Computed values

Within r2SCAN, U4Re7Si6 (No. 229) is found to have a calculated band gap of 0.00 eV.
LiLuO2 (No. 227) was studied in HSE06, where its calculated band gap equals 5.84 eV.
Within HSE06, CsMgFeTe3 (No. 63) is found to have a calculated band gap of 1.49 eV.
Li2AgCuF6 (No. 148) was studied in HSE06, where its calculated band gap equals 2.24 eV.